DFT results

According to ωB97M-V//ωB97X-D3(BJ), gaseous SnH2(NHtBu) (name: (tert-butylamido)dihydridotin) (remark: not checked against measurements) has an adiabatic ionization energy of 6.55 eV.
At the optB88-vdW//rev-vdW-DF2 level, the reaction Al(CH3)3* → Al(CH3)2* + CH3* on Al/Ni-terminated NiAl(110) precovered with 1.2 iPr-amd per nm² (1.64 nm² cell, iPr-amd: N,N'-diisopropylacetamidinate) (remark: the same calculation in rev-vdW-DF2 missed its lab check on clean surfaces' barriers; the saddle has no imaginary mode on a rigid slab; the clean surface's cell may differ in width) shows an energy of the transition state less that on the clean surface, both relative to the gas of 0.43 eV.
At the DFT (r2SCAN) level, an O atom (bonded to 1 Ga and 2 Zn; 3.60 Å from the defect) at an O vacancy (charge +2; the missing O was bonded to 1 In, 1 Ga and 2 Zn; nearest metals Ga at 2.2 Å, In at 2.4 Å, Zn at 2.7 Å, Zn at 2.9 Å and Ga at 3.3 Å) in a-InGaZnO₄ model prepared by cooling at 270 K/ps (remark: such values missed their lab check; a learned potential made the glass) shows a quadrupole coupling C_Q of ¹⁷O of 5.15 MHz and a field-gradient asymmetry η of 0.10.
According to r2SCAN+rVV10, the reaction Mo(MeCp)(CO)2(NO) → O* + C8H7MoNO2* (Mo(MeCp)(CO)2(NO) = dicarbonyl(methylcyclopentadienyl)(nitrosyl)molybdenum) at a full inhibitor layer of acetic acid (bound by AcOH → C2H3O* + O* + ½ H2; 3.9 per nm²), less one molecule per cell, on bare (110) face of molybdenum (in-plane cell area 1.54 nm²) (remark: not checked against measurements; an unconfirmed saddle) has a transition-state energy (relative to the separated reactants) of -4.28 eV and a shift of the transition-state energy by the inhibitor (inhibited less uninhibited surface, each at its best site) of 2.50 eV.
At the RPBE on rescaled r2SCAN geometries level, the V_P–H complex in MoP (space group P-6m2, hexagonal) (3 Mo and 1 P around the hydrogen atom) (remark: not checked against measurements) shows a binding energy of interstitial H to the vacancy (positive if they attract, without zero-point energy) of 0.77 eV and a binding energy of interstitial H to the vacancy (positive if they attract, with zero-point energy from r2SCAN) of 0.85 eV.
At the rev-vdW-DF2 level, BHCl* → BH* + Cl* on Ni(111) (remark: the saddle has no imaginary mode on a rigid slab) shows a B-Cl distance in the transition state (breaking bond) of 1.95 Å, a net Bader charge on the adsorbate in the transition state of -0.22 e and a zero-point correction to the forward barrier of -0.01 eV.
At the rev-vdW-DF2 level, Nb on Hf's site beside a vacancy of S in free-standing monolayer 1T-HfS2 (remark: depends on the cell's size; not checked against measurements) shows a binding energy (positive if they attract) (between neutral defects) of 0.43 eV.
According to DFT (r2SCAN), the Σ15 (5-12)[11-2] symmetric tilt grain boundary in diamond-cubic C (remark: not checked against measurements; a lower structure may exist) has a grain boundary energy of 4.534 J/m² and an excess volume per area of 0.20 Å.
According to rev-vdW-DF2, pseudomorphic Zr/Mg(0001) (remark: the same calculation in r2SCAN+rVV10 missed its lab check on wetting) has an energy per atom to add monolayer 1 from the unstrained bulk metal (negative if it wets) of 0.79 eV, an energy per atom to add monolayer 2 from the unstrained bulk metal of -0.14 eV, an energy per atom to add monolayer 3 from the unstrained bulk metal of 0.01 eV, a change in surface energy from the first monolayer, against the bulk metal of 1.44 J/m², a binding energy per atom of the first monolayer against free atoms (positive if bound) of 5.56 eV and an energy per atom to bury the first monolayer under the substrate's top layer of -0.47 eV.
At the RPBE level, Ta at the Cu(111)/3C-SiC(111) coincidence interface with Si-terminated SiC (one solute per 0.72 nm² of interface, lattice-matched at 13:9 surface cells with a 13.9° twist, mismatch strain of -1.4% and -1.4% taken up by SiC) (remark: the same calculation in r2SCAN missed its lab check; an idealized interface, with no sites tried inside the SiC; the conductor would break within itself first) shows a Rice-Wang change in the work of separation per solute atom (negative if embrittling) (solute on the Cu fracture surface) of 0.76 eV.
According to DFT-PBEsol, the band of the O-H stretch of weakly hydrogen-bonded OH bonded to Ga and Si (one mode per cell) at the reacting site after the step O-H* + GaMe3 → O-GaMe2* + CH4 on α-cristobalite SiO₂(101) surface with 4.9 single silanol groups per nm² (1.6 nm² per periodic cell) (remark: not checked against measurements; the product may have lower forms) has an infrared intensity (per cell, field normal to the surface) of 7.8 km/mol.
At the HSE06 (partly with r2SCAN force constants) + T-matrix and Boltzmann transport level, a tin dopant on a zinc site in wurtzite ZnO (N_defect = 1e20 cm^-3, charge state +2, free-carrier scattering omitted) (remark: the same calculation in r2SCAN missed its lab check on dopants that give free carriers; the defect's scattering is probably a little low; the change in the bonds probably reaches beyond the atoms calculated; the longest shear waves are probably too slow) shows a mean phonon-defect scattering rate from the force-constant change alone (0.5 THz) of 0.024 ns⁻¹ and a mean phonon-defect scattering rate from the force-constant change alone (1 THz) of 0.32 ns⁻¹.
According to PBEsol on r2SCAN+rVV10 geometries, a free-standing (100) film of 6 cation layers cut from brookite (Pbca) TiO2 (indexed on a 9.2 × 5.4 × 5.1 Å cell, with 1 HCl taken up on each face per 28 Å² cell) (remark: not checked against measurements) has a surface energy (mean of both faces, relative to the crystal and free HCl at 0 K) of 0.33 J/m² and an energy change from the bare film (per HCl taken up, negative if favorable) of -1.179 eV.
According to r2SCAN ΔSCF on r2SCAN+rVV10 geometries, a surface Ti atom (bonded to 10 Si; 2.1 Å below the surface's top heavy atom; one of 4 alike) of pristine C54 TiSi₂(001) (remark: its lab check passed, but had no case like this; the thin slab distorts; the surface is metastable, as it has a lower form) has a core-level Ti 2p3/2 binding-energy shift (relative to the substrate's own line) of 0.33 eV, an initial-state part of the Ti 2p3/2 shift (relative to the substrate's own line) of 0.42 eV and a final-state (screening) part of the Ti 2p3/2 shift (relative to the substrate's own line) of -0.09 eV.
According to r2SCAN + transition-state theory, oxygen vacancy in amorphous In–Ga–Zn–O (In:Ga:Zn = 1:3:6) (N = 154 atoms, sample 3) (remark: a learned potential made the glass; not checked against measurements) has a log10 of the defect's diffusivity in cm²/s (charge +2, at 100 °C) of -21.2, a log10 of the defect's diffusivity in cm²/s (charge +2, at 200 °C) of -16.8, a log10 of the defect's diffusivity in cm²/s (charge +2, at 300 °C) of -14.0 and a log10 of the defect's diffusivity in cm²/s (charge +2, at 400 °C) of -12.1.
At the scalar-relativistic PBE0 level, an isolated pair of neutral C and Sb atoms (lowest electronic state found, classical scattering by the repulsive part of the potential, by centre-of-mass energy) (remark: not checked against measurements) shows a momentum-transfer cross section (at 100 eV) of 2.87 Å², a momentum-transfer cross section (at 300 eV) of 1.62 Å², a momentum-transfer cross section (at 1000 eV) of 0.775 Å² and a momentum-transfer cross section (at 3000 eV) of 0.335 Å².